{"compound": "wurtzite beryllia", "system": "hydrogen interstitial defect, charge state -1, C_3v symmetry", "method": "r²SCAN", "interatomic distance d_H–Be from the defect H, averaged over 3 adjacent Be atoms [angstrom]": 1.429, "net μ_spin [μB]": 0}